Computed values

r²SCAN run on amorphous Ta0.74Ge0.17Ti0.09Ox (remark: a learned potential made the glass) finished: static dielectric constant = 17.2